DFT results

Calculations on the band of the O-H stretch of hydrogen-bonded OH bonded to Si (one mode per cell) at the reacting site before the step O-MoCl4* + BEt3 → O-MoEtCl3* + BEt2Cl (earlier: MoCl5 binds at O-H and loses Cl as HCl) on α-cristobalite SiO2(101) with 4.9 single silanols per nm² (1.6 nm² cell) with DFT-PBEsol (remark: not checked against measurements) yield an infrared intensity (per cell, field normal to the surface) of 97 km/mol.